Calculations on In2TeSe (P6_3mc) with r2SCAN+D3(BJ) yield a hole mass (harmonic mean over directions) of 0.184 m_e, a shear modulus (Hill average) of 13.39 GPa, a Young's modulus (Hill average) of 33.84 GPa, an elastic constant C11 of 60.55 GPa and an elastic constant C12 of 18.97 GPa.
Calculations on YSc3AlN5 (R3m) with MACE-MPA-0 (machine-learned potential) yield a lowest optical phonon at the zone centre (negative if imaginary) of 111.6 cm⁻¹.